Crystal & Symmetry & System & Functional & Remark & Result \\
\hline
SrMg5In2 & Immm & (010) surface, 13.0 Å film & optB86b-vdW & doubtful: it includes the strain energy of another functional's geometry & specific surface energy 0.72 J m⁻² \\
LaAg5 & F-43m, #216 & neutral La(Ag) defect (16-fold site), 24-atom simulation cell, La-rich chemical potentials & r²SCAN+D4 & - & formation energy 0.54 eV \\
Hf3Cu6Ga5 & C2/m, #12 & neutral Va(Cu) defect (6-fold site), 28-site supercell & r²SCAN+SOC & - & mean density of states in a window of roughly ±0.4 eV centred on E_F 0.346 states/eV per atom \\
MgZnSe2(100) slab & Pmn2_1, #31 & film 10.2 angstroms in thickness & r²SCAN+D3(BJ) & - & E_vac − E_CBM 3.40 eV \\
Rb2NaAsF6 & Fm-3m, #225 & - & HISS & - & calculated width of the largest electronic gap close to E_F 6.686 eV; calculated E_LUMO − E_HOMO 6.686 eV \\
Sr2Pd2Ga(010) slab & C2/c, #15 & film 11.9 angstroms in thickness & r2SCAN & - & E_vac − E_F 2.95 eV \\
MgZnSi2O6 & C2/c & (001) surface, 5.0 Å film & r2SCAN & - & ionisation energy 6.21 eV \\
WPd5Cu4 & P4/mmm, #123 & neutral Va(Cu) defect (site 2 of 2), 40-site supercell & r2SCAN & - & average outward relaxation of the first-neighbor shell around the defect -0.039 angstrom; maximum host-atom displacement Δr_max 0.075 angstrom \\
BaMg2AgGa & I4mm, #107 & - & HSE06 & - & calculated band gap E_g 0.00 eV \\
CoPd3Si4 & Pm, #6 & - & WC & - & mean density of states in a window of roughly ±0.4 eV centred on E_F 0.284 states/eV per atom \\
Ti3MoC3N & R3m, #160 & - & PBEsol & - & mean density of states in a window of roughly ±0.2 eV centred on E_F 0.371 states/eV per atom; Voigt–Reuss–Hill shear modulus 206.8 GPa; VRH Young's modulus 504.1 GPa; C11 569.5 GPa; C12 148.4 GPa; C13 179.5 GPa \\
Y2AuZn & P4/mmm, #123 & neutral Va(Au) defect, 32-site supercell & PBEsol & - & mean density of states in a window of roughly ±0.4 eV centred on E_F 0.770 states/eV per atom \\